DFT results

According to evGW0@r2SCAN, SnPb3F4Br4 [Cm] has a calculated band gap of 3.88 eV.
According to TPSSh, Cs2CdTe2 [Ibam] has a calculated band gap of 2.80 eV.
According to TASK, Ba3Br2Cl4 [Amm2] has a calculated band gap of 6.54 eV.
According to GFN1-xTB (tight binding), ordered AlAs0.4P0.6 [R3m] (+1.5% biaxial strain in (0001), no Poisson relaxation) has an energy relative to the unstrained cell of 4.822 meV/atom and a mean in-plane stress, positive in tension of 2.302 GPa.
According to HSE06 hybrid DFT, intermetallic RhAl2 [Cmcm] has a volume of 13.9 Å³ per atom.
According to PBEsol+DMFT, intermetallic Ag3CoAl4 [P4/mmm] has a calculated band gap of 0.00 eV.
At the r2SCAN+D3(BJ) level, MgAl2SnO6 (magnesium aluminum tin oxide) [P-3m1] shows a calculated smallest direct gap of 0.632 eV.
According to r2SCAN+rVV10+SOC, intermetallic MgAlIn2 [F222] has a density of states within about 0.4 eV of the Fermi level of 0.373 states/eV per atom and an energy of mixing from MgIn3 and MgAl3 in the I4/mmm structure of 66.19 meV/atom.
According to CAM-B3LYP, CdZn3W4O16 (cadmium zinc tungsten oxide) [P2] (in the MgZn3W4O16 lattice) has a calculated smallest direct gap of 7.555 eV.
According to DFT-LDA, Cu2ZrAs2 (copper zirconium arsenide) [P-3m1] has a volume of 16.3 Å³ per atom.
According to r2SCAN meta-GGA, ZnHgSe2 [Cm] (+1% uniaxial strain along [001]) has a longest distance from Se to its first shell of neighbours of 2.678 Å and a mean transverse strain of -0.338 %.
According to AK13, MgSiAsP [I212121] has a mean electronic relative permittivity of 6.946 and a long-wavelength refractive index (mean over directions) of 2.635.